Computed values

DFT-PBEsol run on tetragonal URuGa5 (space group P4/mmm), neutral antisite U on the Ru sublattice, 28-atom supercell, elemental reference states (remark: doubtful) finished: E_f = 4.35 eV
MS-PBEl run on hexagonal lanthanum yttriate (LaYO3) (space group P-6m2), neutral La vacancy, 30-atom supercell, elemental reference states (remark: doubtful: it includes the strain energy of another functional's geometry) finished: E_f = 10.10 eV